## InRuI6 (space group C2), freestanding sheet, 2 monolayers
DFT (LDA) results
calculated band gap: 0.00 eV

## Bi2PdCa6, slab cut parallel to the (10-10) plane, approximately 7 Å thick, indexed in the ordered unit cell, with Y on the outermost Ca sites
hybrid DFT (HSE06) results
calculated band gap: 0.00 eV

## In2Mg6N (space group Fm-3m), (111)-oriented surface, d_slab = 10.2 Å
DFT (LDA) results
calculated band gap: 0.00 eV

## AgZnRh4Sc2B (space group I4mm)
hybrid DFT (HSE06) results
calculated band gap: 0.00 eV

## K2IrO4 (space group C2/m), (001) surface, 5.8 Å film
hybrid DFT (HSE06) results
calculated band gap: 1.36 eV

## Li2KAs (space group Pmmn), (100)-oriented surface, d_slab = 8.9 Å
DFT (PBEsol) results
calculated band gap: 0.85 eV

## La2MgCa (space group P4mm), (110)-oriented surface, d_slab = 7.8 Å
DFT (r2SCAN) results
calculated band gap: 0.00 eV

## Co5NiAl6 (space group P2/m), (100) surface, 18.0 Å film
hybrid DFT (HSE06) results
calculated band gap: 0.00 eV

## P4N6O (space group Pnnm), (010)-oriented surface, d_slab = 3.4 Å
HISS results
calculated band gap: 2.70 eV

## Co2RuLa (space group R3m), (11-20)-oriented surface, d_slab = 4.1 Å
hybrid DFT (HSE06) results
calculated band gap: 0.00 eV

## RuSe2 (space group C2/m)
HSE06+D3 results
calculated band gap: 0.71 eV
experiment: RuSe2 (Pa-3): band gap 0.9 eV

## MnP-type RhSb, (001)-oriented surface, d_slab = 9.5 Å
DFT (LDA) results
calculated band gap: 0.00 eV

## MgCN2 (space group P63/mmc)
HSEsol results
calculated band gap: 4.96 eV

## Cu2MoSe4 (space group I-42m), sheet, 3 layers
hybrid DFT (HSE06) results
calculated band gap: 1.66 eV

## GaNb4Sb2 (space group I4/mcm)
hybrid DFT (HSE06) results
calculated band gap: 0.00 eV

## Bi2Ca2O7 (space group Imma)
hybrid DFT (HSE06) results
calculated band gap: 1.99 eV

## AlFe2Si (space group P4/mmm), (110)-oriented surface, d_slab = 3.9 Å
hybrid DFT (HSE06) results
calculated band gap: 0.00 eV

## BiScTe3 (space group R3m)
DFT (r2SCAN) results
calculated band gap: 1.00 eV

## Au4LaBa (space group I-4m2), (100)-oriented surface, d_slab = 6.3 Å
HISS results
calculated band gap: 0.00 eV

## Ru2VMg (space group P4/mmm), (110)-oriented surface, d_slab = 4.2 Å
hybrid DFT (HSE06) results
calculated band gap: 0.00 eV

## AgSbS2 (space group P4mm), (100)-oriented surface, d_slab = 8.2 Å
hybrid DFT (HSE06) results
calculated band gap: 0.81 eV
experiment: bulk AgSbS2 (phase not stated): band gap 1.73 eV

## Rh2O3 (space group Pbcn)
hybrid DFT (HSE06) results
calculated band gap: 2.54 eV
experiment: Rh2O3 (I, R-3c): band gap 1.4 eV

## Mg6Se4TeS (space group Cm)
DFT (r2SCAN) results
calculated band gap: 2.51 eV

## FeCa4O5 (space group I4/m), (100)-oriented surface, d_slab = 11.0 Å
hybrid DFT (HSE06) results
calculated band gap: 2.00 eV

## zinc-blende ScN (space group F-43m)
hybrid DFT (HSE06) results
calculated band gap: 3.64 eV
experiment: ScN (Fm-3m): band gap 0.9 eV

## IrB (space group Pnma), (010)-oriented surface, d_slab = 7.6 Å
DFT (r2SCAN) results
calculated band gap: 0.00 eV

## ZnIrLa, slab cut parallel to the (11-20) plane, ca. 11 Å thick, outermost iridium exchanged for cobalt
HSE03 results
calculated band gap: 0.00 eV

## TiAg2MgS4 (space group I-4)
RS-DDH results
calculated band gap: 2.34 eV

## Pd8Ti (space group I4/mmm), (001)-oriented surface, d_slab = 5.8 Å
BLYP results
calculated band gap: 0.00 eV

## RuBiSb (space group P21/c), (010) surface, 10.2 Å film
HSE12s results
calculated band gap: 0.00 eV

## ZnHg2MgTe4 (space group Cm)
hybrid DFT (HSE06) results
calculated band gap: 0.82 eV

## PdPb2Cl6 (space group P21/c), (001)-oriented surface, d_slab = 8.1 Å
hybrid DFT (HSE06) results
calculated band gap: 3.21 eV